Calculations on ring opening of adsorbed cyclo[CCHCHCHCHCH] to CHCHCHCHCCH* on Mo(111) with optB88-vdW//rev-vdW-DF2 (remark: not checked against measurements) yield a ΔE$_{rxn}$ (species adsorbed separately) of -0.41 eV.

Calculations on the reaction Ir(EtCp)(chd)* + O* → Ir(EtCp)* + cyclo[CH(O)CHCH2CH2CHCH]* on Ir(111) (chd: 1,3-cyclohexadiene) with rev-vdW-DF2 (remark: this method puts whole depositions too far uphill) yield a ΔE$_{rxn}$ (species adsorbed separately) of -2.53 eV.

With HSE06-D3(BJ)//r2SCAN+rVV10 with a CCSD(T) cluster correction, we obtain for the reaction Si-H* + SnCl4 → Si-Cl* + SnHCl3 on dimerized Si(100)-(2×1) surface saturated with one H atom per dimer atom (cell footprint 1.18 nm²) (remark: not checked against measurements) a reaction energy with the products still adsorbed, referenced to the separated reactants of -0.60 eV, a ΔE$_{rxn}$ (separated reactants → separated products) of -0.21 eV and a by-product desorption energy of 0.39 eV.

With optB88-vdW//rev-vdW-DF2, we obtain for the reaction Ru(Me-amd)2(CO)* → Ru(Me-amd)(CO)* + Me-amd* on Ru(10-11) (Me-amd: N,N'-dimethylacetamidinate) (remark: this method puts whole depositions too far uphill; close to its periodic image, so may depend on the cell's size) a ΔE$_{rxn}$ (species adsorbed separately) of -0.41 eV.